Computed values

At the RPBE + transition-state theory with a kT/h prefactor level, oxygen vacancy near the SiO2/Si(001) interface (0.0 Å into the Si from interface 1, total charge 0, reaction: Si-Si + H2 → Si-H + H-Si) (remark: one path at one site in one model; the products have a lower arrangement; not checked against measurements) shows a log10 of the zero-point-corrected reverse rate per second (at 125 °C) of -3.6 and a log10 of the zero-point-corrected reverse rate per second (at 400 °C) of 3.4.